Simulation summary

With HISS, we obtain for TiZrSe$_{4}$ (space group P2/m) a DOS near E$_{F}$ (about ±0.4 eV) of 0.017 states/eV per atom.
With MS0, we obtain for Mg$_{4}$Ca$_{4}$Si$_{3}$Ge (space group I4mm) (remark: doubtful: it includes the strain energy of another functional's geometry) a ΔE$_{f}$ of -0.4 eV atom⁻¹.
With PBEsol, we obtain for the (100) surface of GaPtCoTi (space group I-4m2) (5.8 Å thick film) a work function φ of 4.4 eV.
With HSE06, we obtain for the (110) surface of In$_{2}$AgSbTe$_{2}$ (space group Cmc2$_{1}$) (13.7 Å thick film) an E$_{surf}$ of 0.2 J m⁻².
Calculations on Ru$_{2}$ZrSi$_{2}$ (space group I4/mmm) with LAK yield a volume of 16 A^3/atom.
Calculations on Ir substituting for Ru in B20 RuGe (space group P213) (1 in 16) with r2SCAN yield a theoretical E$_{LUMO}$ − E$_{HOMO}$ of 0.000 eV.
Calculations on a neutral indium monovacancy in AlGa$_{4}$InAs$_{6}$ (space group Pm) (48 atoms per supercell, pure elements as reference) with PET-MAD-S 1.6+D3(BJ) (machine-learned potential) yield a formation enthalpy of 3.2 eV.
Calculations on the (11-20) surface of Ti2VC (space group P63/mmc) (5.9 Å film) with r2SCAN+rVV10 yield a DOS near E$_{F}$ (about ±0.2 eV) of 0.930 states/eV per atom.
Calculations on the (010) surface of Mg6SSe5 (space group C2/m) (11.5 Å film) with HSE06 yield a theoretical E$_{g}$ (direct) of 2.147 eV.
Calculations on SnAgSiAs$_{3}$ (space group P1) with PET-MAD-S 1.6 (machine-learned potential) yield a Hill shear modulus of 23.89 GPa, an E$_{VRH}$ of 63.11 GPa, an ω$_{max}$(Γ) of the simulation cell of 404.4 cm-1, an excess enthalpy over a mechanical mixture of Cc AgSn$_{2}$As$_{3}$ and Cc AgSi$_{2}$As$_{3}$ of 1.712 meV atom⁻¹, a Poisson's ratio (Voigt–Reuss–Hill average) of 0.321 and a polycrystalline longitudinal elastic wave velocity v$_{l}$ of 4.132 km/s.
With HISS, we obtain for the (11-20) surface of InB$_{2}$P$_{2}$As (space group P3m1) (5.2 Å thick film) (remark: doubtful: this k-mesh is coarse for a metal) an ionisation energy of 4.9 eV.
Calculations on the (110) surface of Cu$_{2}$ScMg (space group Fm-3m) (8.9 Å thick film) with optB88-vdW yield a work function φ of 3.2 eV.